{"formula": "LiNb3O8", "sg": "Cmcm", "case": "Pb substituting for Li, 1 in 4", "xc": "PBEsol", "ΔE_sub [eV]": 2.31}